vdW-DF-cx predicts that Ru2GeSb (Pmc21) has a density of states within about 0.2 eV of the Fermi level of 0.407 states/eV per atom.
GGA-PBEsol gives V5Au (No. 65) a density of states within about 0.2 eV of the Fermi level of 0.942 states/eV per atom, a shear modulus (Hill average) of 76.22 GPa, a Young's modulus (Hill average) of 203.2 GPa, a Poisson's ratio (Hill average) of 0.333, a longitudinal speed of sound in a polycrystal of 5.743 km/s and a transverse speed of sound in a polycrystal of 2.873 km/s.
HSE gives TaAlW2 (No. 225) a density of states within about 0.2 eV of the Fermi level of 0.712 states/eV per atom and a mean Fermi velocity of 5.344 10⁵ m/s.
GGA-PBEsol predicts that Pb2CdSnTe4 (P4mm) (-2.4% biaxial strain in the (110) plane, other dimensions held) has a density of states within about 0.2 eV of the Fermi level of 0.133 states/eV per atom, an energy relative to the unstrained cell of 16.04 meV/atom and a mean in-plane stress, positive in tension of -3.665 GPa.
HSE predicts that FeB (No. 187) has a density of states within about 0.2 eV of the Fermi level of 0.270 states/eV per atom and a mean Fermi velocity of 5.741 10⁵ m/s.
HSE12+SOC gives TiHfNi (No. 69) a density of states within about 0.2 eV of the Fermi level of 0.535 states/eV per atom.
LDA gives CsKHgF6 (P3m1) (remark: doubtful: the average over energy may be far from the value at the Fermi level itself, and can even change the other way) a density of states within about 0.2 eV of the Fermi level of 0.996 states/eV per atom.
r²SCAN+rVV10 predicts that Ru3Pt (No. 221) (at the lattice parameters of Fe3Pt) has a density of states within about 0.2 eV of the Fermi level of 0.865 states/eV per atom and a mean Fermi velocity of 6.955 10⁵ m/s.
vdW-DF3-opt1 gives SrMgZnGa2 (No. 119) (P = 2 GPa) a density of states within about 0.2 eV of the Fermi level of 0.411 states/eV per atom.
PBEsol+U gives CaZnSi (No. 194) a density of states within about 0.2 eV of the Fermi level of 0.246 states/eV per atom.
WC predicts that Cu2In (No. 63) (P = 4 GPa) has a density of states within about 0.2 eV of the Fermi level of 0.271 states/eV per atom.
r²SCAN+SOC predicts that Sc2HfN3 (No. 164) has a density of states within about 0.2 eV of the Fermi level of 0.173 states/eV per atom.
r²SCAN+SOC predicts that Zr2TiZn (No. 131) (at the lattice parameters of Zr2TiAu) has a density of states within about 0.2 eV of the Fermi level of 0.976 states/eV per atom.
MS-PBEl predicts that LaZnAl (No. 12) (at the lattice parameters of LaNiAl) (remark: doubtful: a control may not isolate what it is meant to, or may not be quite as described) has a density of states within about 0.2 eV of the Fermi level of 0.385 states/eV per atom.
HSE predicts that MgCu3S2Te2 (R3m) has a density of states within about 0.2 eV of the Fermi level of 0.459 states/eV per atom.
LDA gives Rh3Sn (Pm-3m) a density of states within about 0.2 eV of the Fermi level of 1.085 states/eV per atom and a mean Fermi velocity of 3.169 10⁵ m/s.
LDA gives ScZr2MgN (No. 123) (at the lattice parameters of ScZr2ZnN) a density of states within about 0.2 eV of the Fermi level of 0.442 states/eV per atom.
vdW-DF-C09 predicts that YNiAuZn (R3m) has a density of states within about 0.2 eV of the Fermi level of 0.558 states/eV per atom and a mean Fermi velocity of 5.350 10⁵ m/s.
HSE12s gives ScW (P4/nmm) (on the lattice of TiW) a density of states within about 0.2 eV of the Fermi level of 0.671 states/eV per atom and a mean Fermi velocity of 3.834 10⁵ m/s.
SCAN predicts that LaRuIrP2 (No. 119) has a density of states within about 0.2 eV of the Fermi level of 0.344 states/eV per atom.
GGA-PBEsol predicts that Mn2OsSn (No. 216) (at the lattice parameters of Mn2FeSn) (remark: doubtful) has a density of states within about 0.2 eV of the Fermi level of 0.421 states/eV per atom, a mean Fermi velocity of 2.616 10⁵ m/s, a spin polarisation near the Fermi level of 86.79 % and a largest spin moment on one atom of 2.717 μB.
MS1 gives NiGe (No. 198) (at the lattice parameters of NiSi) a density of states within about 0.2 eV of the Fermi level of 0.328 states/eV per atom.
r²SCAN gives Au2Ag2Al (I4/mmm) a density of states within about 0.2 eV of the Fermi level of 0.246 states/eV per atom, a Drude plasma energy (mean over directions) of 7.895 eV, a Drude plasma energy (in the basal plane) of 8.191 eV, a Drude plasma energy (along c) of 7.267 eV, a resistivity times mean free path, ρλ (mean over directions) of 10.30 10⁻¹⁶ Ω m² and a resistivity times mean free path, ρλ (in the basal plane) of 9.360 10⁻¹⁶ Ω m².
GGA-PBEsol gives MgLa4Cu (No. 123) (remark: doubtful) a density of states within about 0.2 eV of the Fermi level of 1.113 states/eV per atom.